Computed values

chalcopyrite copper gallium diselenide
functional: r2SCAN
ΔEf: -0.6 eV per atom
experiment: formation enthalpy = -316.6 kJ/mol, or -0.8203 eV/atom

RhAs3 (Im-3)
functional: PBE0
ΔEf: -0.6 eV per atom

full-Heusler Ni₂HfSn
functional: B3LYP
ΔEf: -0.5 eV per atom

Cd2SnO4 (Pbam)
functional: RPBE
ΔEf: -1.2 eV per atom